PBEsol+D3(BJ) predicts that a neutral native Al interstitial in MgAl2Se4 (I-4, tetragonal) (35 atoms per supercell) has a net spin moment of the cell of 0.926 μB and a largest spin moment on one atom of 0.115 μB.